{"formula": "interstitial C at the Σ9 symmetric tilt grain boundary (221)[1-10] in RuAl (CsCl prototype)", "case": "one segregated atom for every 0.80 nm² of boundary", "xc": "r2SCAN meta-GGA", "remark": "not checked against measurements", "Rice-Wang change in the work of separation per solute atom (negative if embrittling) (solute left where the cleavage finds it) [eV]": -0.31, "change in the work of separation per area (solute left where the cleavage finds it) [J/m²]": -0.06, "free-surface segregation energy from an interstitial site in bulk RuAl (negative if bound) (solute left where the cleavage finds it) [eV]": -1.28}
{"formula": "baddeleyite-type hafnium oxide", "case": "titanium-for-hafnium substitution, charge -1, spin 1/2, about C1 symmetry, nucleus: O with 1 Ti at 2.03 Å and 2 Hf at 2.03 to 2.09 Å, 2.03 Å from the atom with the most spin", "xc": "HSE06 hybrid DFT", "isotropic ¹⁷O hyperfine coupling a [MHz]": 4.50, "axial ¹⁷O hyperfine coupling b (A∥ = a + 2b) [MHz]": -1.92, "quadrupole coupling eQVzz/h of ¹⁷O [MHz]": -1.10, "field-gradient asymmetry η": 0.79, "net spin on the atom (in its Voronoi cell) [electrons]": 0.013, "net s spin on the atom (in its PAW sphere) [electrons]": -0.001}